Calculated properties

Calculations on intermetallic Sr2Ag3Al (space group Cm, #8) (on the lattice of Sr2Zn3Al) with GGA-PBEsol yield a ⟨d_NN⟩ of 2.822 Å and an Ag-site bond distance averaged over the first neighbor shell of 3.046 Å.